Calculations on a neutral Si vacancy (site 3 of 3) in a sheet of SiAs (36-atom cell) with r2SCAN yield a distance between the outermost atomic planes of 4.753 Å, a mean outward displacement of first-shell atoms from the defect site of -0.145 Å and a largest displacement magnitude among host-lattice atoms of 1.177 Å.

With r²SCAN-L, we obtain for titanium-site niobium in cubic TiCo4Au [F-43m, #216] (1 out of 4) (remark: doubtful) an electronic density of states near the Fermi level (within about 0.4 eV) of 1.147 states/eV per atom, a near-E_F spin polarization of -59.67 %, a total magnetic moment per cell of 20.39 μ_B and a maximum local spin moment of 1.550 μ_B.

Calculations on monoclinic In4GaP2As3 [C2, #5] with PET-MAD-S 1.6 (machine-learned potential) yield an elastic-constant Debye temperature T_D of 272.4 K.

Calculations on Co substituting for Ir in Ir2NiGa [Fm-3m] (1 in 16) with PBEsol yield an energy of substitution of 0.00 eV.